According to DFT (r2SCAN), monoclinic Pt3RuLa6 (#14) has a principal EFG component V_zz at the Ru site of 3.84 ×10²¹ V/m², a Ru-site field-gradient asymmetry parameter of 0.56, a Ru quadrupolar coupling constant C_Q (absolute value) of 42.7 MHz and a highest zero-field quadrupole resonance frequency of the Ru nuclei of 12.1 MHz.
At the DFT (r2SCAN) level, tetragonal Rh3Ni (#123) shows a shortest Ni–Rh bond length of 2.59 Å and a Rh–Rh nearest-neighbor distance of 2.67 Å.
According to DFT (r2SCAN), cubic CoYbH3 (#221) has a ΔH_f of -0.53 eV/atom.
According to DFT (r2SCAN), CsCl-type IrYb (remark: metallic, and in good metals electrons carry most of the heat) has a Pugh's ratio B/G of 2.86, a longitudinal wave velocity of 3.52 km/s, a transverse elastic wave velocity v_t of 1.72 km/s, an average sound velocity of 1.93 km/s, a Debye characteristic temperature of 215 K and a minimum phonon thermal conductivity of 0.54 W/(m K).
According to hybrid DFT (HSE06), orthorhombic ZnHoKSe3 (#63) (remark: 4f levels left out) has a calculated energy gap of 2.99 eV.
According to DFT (r2SCAN), Mn3GeN (Pm-3m) has a density of electronic states at ε_F of 0.43 per eV per atom.
According to DFT (r2SCAN), monoclinic Ga2Zn2Ag4Mg (#12) has a bulk modulus B of 84 GPa.
According to r²SCAN+rVV10, monoclinic C8H4N2O2 (#14) has a Pugh's ratio B/G of 2.01, a longitudinal wave velocity of 4.05 km/s, a transverse elastic wave velocity v_t of 2.22 km/s, an average sound velocity of 2.47 km/s, a Debye characteristic temperature of 344 K and a minimum phonon thermal conductivity of 1.0 W/(m K).